Calculated properties

DFT-r2SCAN run on hexagonal AgF(101̄0) surface (P6₃/mmc) finished: r²SCAN adsorption energy E_ads of molecularly adsorbed H₂ = -0.12 eV